Computed values

The reaction O-H* + TiI4 → O-TiI3* + HI on SiOCH model surface of methylated a-SiO2 (2.8 Si-CH3/nm², 1.4 OH/nm²) (1.45 nm² cell) was studied in r2SCAN+rVV10 (remark: one patch of a glass that a learned potential made; the slab may have a lower form), where its Bader partial charge on the reacting O atom in the transition-state structure equals -1.41 e, its Bader partial charge on the reacting H atom in the transition-state structure equals 0.36 e, its Bader partial charge on the reacting Ti atom in the transition-state structure equals 1.82 e and its Bader partial charge on the reacting I atom in the transition-state structure equals -0.39 e.

Within a collision-limit estimate on ωB97M(2)//PBE0-D3(BJ) with Lindemann falloff, the gas-phase reaction TiF3 → TiF2 + F (remark: not checked against measurements) is found to have a log10 of the upper limit to the rate constant in s⁻¹ at 300 °C in 100 Pa of N2 of -41.8.

Within r2SCAN+rVV10//rev-vdW-DF2, SiO* → O* + Si* on Si-terminated PtSi(011) (b < a < c setting) (remark: the same calculation in rev-vdW-DF2 missed its lab check) is found to have an energy barrier for the surface reaction from the adsorbed initial state of 1.21 eV and a transition-state energy relative to the gas-phase reactant of -1.77 eV.

tetragonal (P42/nmc) HfO2 with Y on 3.12% of the cation sites and F on 1.56% of the anion sites (stress-free, one quasi-random Hf31YO63F cell) was studied in DFT-LDA (remark: not checked against measurements), where its shortest pseudocubic lattice parameter equals 5.014 Å, its intermediate pseudocubic lattice constant equals 5.014 Å and its largest pseudocubic lattice parameter equals 5.109 Å.

Within r2SCAN+rVV10, imidazole adsorbed on β-Si3N4(0001) with 6.0 F and 6.0 NH per nm² (coverage 0.67 per nm², intact) is found to have a surface preparation energy (distortion to the adsorption geometry) of 0.05 eV, an adsorbate contribution to the deformation energy of 0.01 eV, an interaction term of the adsorption energy, with adsorbate and surface in their deformed geometries of -0.65 eV and a nonlocal dispersion contribution to the adsorption energy of -0.25 eV.

Within PBEsol ΔSCF on r2SCAN geometries, the point defect Rh_Hf in ordered Hf0.5Zr0.5O2 (Pc) (polar orthorhombic phase, Hf and Zr in alternate (001) planes, charge -3, atom: O with 1 Rh at 2.07 Å, 1 Hf at 2.08 Å and 2 Zr at 2.10 to 2.26 Å, 2.1 Å from the defect) (remark: such values missed their lab check) is found to have an O 1s BE shift referenced to the same crystallographic site in the pristine host of -0.45 eV and an O 1s core-level binding energy shift relative to the average over O sites in the perfect crystal of -0.22 eV.

a single Mo atom adsorbed on a pseudomorphic Zn bilayer on Cu(111) was studied in RPBE (remark: the same calculation in r2SCAN+rVV10 missed its lab check on metal adatoms; the adatom is metastable, as it's lower once it enters or rearranges the surface; functionals disagree on its spin; the added element's arrangement is assumed), where its Eb of the adatom relative to the free atom (negative = bound) equals -1.813 eV.

A surface W atom (bonded to 10 W, and to W of the adsorbate; level with the adsorbate-free surface's top heavy atom) beside reacted WCl5 (split into Cl3W (on W) and 2 × Cl (on W)) on bare W(110) (coverage 0.88 per nm²) was studied in r2SCAN on r2SCAN+rVV10 geometries (remark: other products may be lower), where its Bader charge on W in the ground state equals 0.09 e and its Q_Bader of W (final state, incl. core-hole charge) equals -0.56 e.